First-principles data

According to LDA, Bi in Si(001) under −1% strain exposed to Br at Δμ_Br = −0.4 eV has a γ_surf of 0.644 J m-2, a surface-clearing potential of -1.10 eV, an average surface stress of 0.279 N/m, a separation from the nearest phase boundary of 0.70 eV and a ΔE (segregation) of -1.80 eV.